Calculated properties

crystal  symmetry  case  theory  remark  mean distance to the nearest neighbour [Å]  distance between the film's outermost nuclei [Å]  shortest distance between two atoms [Å]
ZrTa5C6  Cmmm  (010) surface, 20.1 Å film  r2SCAN meta-GGA  -  2.200  18.13  2.081
V3Co7  C2/m  (100) surface, 12.4 Å film  r2SCAN meta-GGA  doubtful  2.400  11.14  2.373
hexagonal Mg3La(0001)  P6_3/mmc  7.9 Å film  r2SCAN meta-GGA  -  3.239  5.563  3.190
monoclinic Cs2In2As2O(110)  C2/m  12.1 Å film  HSE06 hybrid DFT  -  2.556  11.66  2.027
orthorhombic Y5SbBi4(100)  Immm  6.6 Å film  r2SCAN meta-GGA  -  3.092  4.840  2.985
hexagonal Ti4C2SbP(11-20)  P-6m2  7.9 Å film  r2SCAN meta-GGA  -  2.204  7.569  1.998
orthorhombic Ba2TiS3Se(010)  Immm  7.3 Å film  r2SCAN meta-GGA  -  2.645  5.460  2.374
PdCo2Ge2  P4/mbm  (100) surface, 13.6 Å film  r2SCAN meta-GGA  doubtful  2.447  12.41  2.400
rhombohedral Hg2Zn3Se2Te3(11-20)  R3m  8.6 Å film  HSE06 hybrid DFT  -  2.538  6.982  2.403
tetragonal BaPd2Sb2(100)  P4/nmm  7.1 Å film  r2SCAN meta-GGA  -  2.812  5.090  2.586
orthorhombic KCNS(010)  -  9.9 Å film  r2SCAN meta-GGA  -  1.706  8.804  1.180
KTaN2  I-42d  (110) surface, 8.2 Å film  HSE06 hybrid DFT  -  2.113  6.806  1.785
orthorhombic MnCr2WO8(010)  Cmmm  9.6 Å film  r2SCAN meta-GGA  not the ground state  1.884  8.911  1.798
tetragonal Fe4Pt5Ni4(101)  I4/m  3.4 Å film  DFT (PBEsol)  -  2.368  2.375  2.289
trigonal CsCrVCl6(11-20)  P312  12.4 Å film  r2SCAN meta-GGA  -  2.469  11.91  2.250
SrRhBi  P21/m  (100) surface, 10.9 Å film  r2SCAN meta-GGA  -  2.782  8.291  2.699